First-principles data

We ran DFT-LDA on Ce-doped monoclinic ZrO2 (P21/c) with 12.5% of cation sites substituted (in-plane lattice fixed to the polar phase's (001) plane at +2% biaxial strain, most stable orientation of this phase, one Zr28Ce4O64 special quasirandom structure) (remark: not checked against measurements) and found that its calculated band gap (counting any defect levels) is 2.2 eV.
We ran HSE06 on r2SCAN+rVV10 geometries on Pca2₁ ZrO2 with 6.25% Gd on cation sites, compensated by vacancies on 1.56% of O sites ((001) film, ε_xx = ε_yy = +3%, single SQS cell (Zr30Gd2O63)) (remark: not checked against measurements; 4f levels left out) and found that its calculated band gap (counting any defect levels) is 5.0 eV.